Simulation summary

formula, symmetry, functional, result
orthorhombic AmMn2LaO6, Pmc21, r2SCAN+U, EFG tensor eigenvalue Vzz for La 13.0 ×10²¹ V/m²; EFG asymmetry parameter η at the La site 0.53; magnitude of e²qQ/h at the La site 64.7 MHz; highest nuclear quadrupole resonance frequency of lanthanum 13.4 MHz; EFG tensor eigenvalue Vzz for Mn -0.75 ×10²¹ V/m²; EFG asymmetry parameter η at the Mn site 0.31
orthorhombic Zn3NiSr, Cmcm, r2SCAN, EFG tensor eigenvalue Vzz for Sr -5.37 ×10²¹ V/m²; EFG asymmetry parameter η at the Sr site 0.27; magnitude of e²qQ/h at the Sr site 39.6 MHz; highest nuclear quadrupole resonance frequency of strontium 6.56 MHz; EFG tensor eigenvalue Vzz for Ni -4.40 ×10²¹ V/m²; EFG asymmetry parameter η at the Ni site 0.16
tetragonal Sn5Mg4, I4/mmm, r2SCAN, EFG tensor eigenvalue Vzz for Mg 0.16 ×10²¹ V/m²; EFG asymmetry parameter η at the Mg site 0.28; magnitude of e²qQ/h at the Mg site 0.757 MHz; highest nuclear quadrupole resonance frequency of magnesium 0.224 MHz
orthorhombic MnBeCsSe3, Cmcm, r2SCAN+rVV10, EFG tensor eigenvalue Vzz for Cs 9.80 ×10²¹ V/m²; EFG asymmetry parameter η at the Cs site 0.86; magnitude of e²qQ/h at the Cs site 0.813 MHz; highest nuclear quadrupole resonance frequency of cesium 0.160 MHz; EFG tensor eigenvalue Vzz for Be -0.15 ×10²¹ V/m²; EFG asymmetry parameter η at the Be site 0.22
orthorhombic ordered In0.75Ga0.25, Pmmn, r2SCAN, EFG tensor eigenvalue Vzz for Ga 3.29 ×10²¹ V/m²; EFG asymmetry parameter η at the Ga site 0.38; magnitude of e²qQ/h at the Ga site 13.6 MHz; highest nuclear quadrupole resonance frequency of gallium 6.96 MHz
K2NiCrSe4, Fddd, r2SCAN+rVV10, EFG tensor eigenvalue Vzz for Se -7.90 ×10²¹ V/m²; EFG asymmetry parameter η at the Se site 0.49
La2CoNi3Ge4, P-4m2, r2SCAN, EFG tensor eigenvalue Vzz for La 3.05 ×10²¹ V/m²; EFG asymmetry parameter η at the La site 0.28; magnitude of e²qQ/h at the La site 15.2 MHz; highest nuclear quadrupole resonance frequency of lanthanum 3.23 MHz; EFG tensor eigenvalue Vzz for Co -2.03 ×10²¹ V/m²; EFG asymmetry parameter η at the Co site 0.00
CsHgBr3, P3121, r2SCAN+rVV10, EFG tensor eigenvalue Vzz for Cs -2.35 ×10²¹ V/m²; EFG asymmetry parameter η at the Cs site 0.69; magnitude of e²qQ/h at the Cs site 0.195 MHz; highest nuclear quadrupole resonance frequency of cesium 0.040 MHz
monoclinic MoNb6Ta3, P21/m, r2SCAN, EFG tensor eigenvalue Vzz for Mo 1.65 ×10²¹ V/m²; EFG asymmetry parameter η at the Mo site 0.74; magnitude of e²qQ/h at the Mo site 0.878 MHz; highest nuclear quadrupole resonance frequency of molybdenum 0.242 MHz
tetragonal Au4Ag4Mg, I4/mmm, r2SCAN, EFG tensor eigenvalue Vzz for Mg 0.38 ×10²¹ V/m²; EFG asymmetry parameter η at the Mg site 0.00; magnitude of e²qQ/h at the Mg site 1.83 MHz; highest nuclear quadrupole resonance frequency of magnesium 0.549 MHz; EFG tensor eigenvalue Vzz for Ag -2.87 ×10²¹ V/m²; EFG asymmetry parameter η at the Ag site 0.65
hexagonal KCs2P, P63/mmc, r2SCAN+rVV10, EFG tensor eigenvalue Vzz for Cs -5.37 ×10²¹ V/m²; EFG asymmetry parameter η at the Cs site 0.00; magnitude of e²qQ/h at the Cs site 0.446 MHz; highest nuclear quadrupole resonance frequency of cesium 0.095 MHz; EFG tensor eigenvalue Vzz for K 4.68 ×10²¹ V/m²; EFG asymmetry parameter η at the K site 0.00
monoclinic Na2CS3, C2/c, r2SCAN, EFG tensor eigenvalue Vzz for Na 0.49 ×10²¹ V/m²; EFG asymmetry parameter η at the Na site 0.83; magnitude of e²qQ/h at the Na site 1.23 MHz; highest nuclear quadrupole resonance frequency of sodium 0.682 MHz; EFG tensor eigenvalue Vzz for C 3.37 ×10²¹ V/m²; EFG asymmetry parameter η at the C site 0.09